Simulation summary

Task: estimate the r²SCAN molecular dynamics result for one impact of a neutral 15 eV Ar atom on (100) surface of silicon, initially bare with p(2×2) buckled dimers, after addition of 10.2 chlorine atoms per square nanometer (impinging normally, impact parameters 1.55 Å (Cl, 0.7 Å below the top) and 1.81 Å (Cl, 1.9 Å below the top), slab 0 K, depth below the host's uppermost atom, negative if above) (remark: one trajectory, not a mean).
Answer: shortest projectile–atom distance in the 43.7 fs snapshot 2.20 Å, shortest projectile–atom distance in the 55.7 fs snapshot 2.17 Å, shortest projectile–atom distance in the 138.7 fs snapshot 2.70 Å, shortest projectile–atom distance in the 297.7 fs snapshot 3.06 Å, shortest projectile–atom distance in the 423.7 fs snapshot 2.90 Å and shortest projectile–atom distance in the 555.7 fs snapshot 3.76 Å

Task: estimate the r²SCAN molecular dynamics result for one impact of a neutral 50 eV Ar atom on bare α-quartz SiO2(0001), closed by siloxane bridges (incident along the normal, aimed at a point 0.1 Å from the highest Si atom, on a line that passes 1.57 Å from O at the top and 1.51 Å from O 0.1 Å below the top, slab at 0 K, depths below the host's highest atom, negative above it) (remark: one trajectory, not a mean).
Answer: shortest projectile–atom distance in the 44.2 fs snapshot 2.91 Å, shortest projectile–atom distance in the 63.8 fs snapshot 3.40 Å and shortest projectile–atom distance in the 81.6 fs snapshot 3.71 Å

Q: What does r²SCAN molecular dynamics give for one impact of a neutral 25 eV He atom on uncovered W(100) substrate (normal incidence, impact parameters 1.18 and 1.79 Å to two top-layer W atoms, slab at 0 K, depth measured from the topmost host atom, positive inward) (remark: one trajectory, not a mean)?
A: The shortest projectile–atom distance in the 212.7 fs snapshot is 3.47 Å.